Within r2SCAN, from the Fermi surface, FeGa2Al6 [P-62m] is found to have a mean plasma frequency of 4.85 eV. Co6Al5Ge [Cmmm] was studied in r2SCAN, from the Fermi surface, where its mean plasma frequency equals 4.44 eV.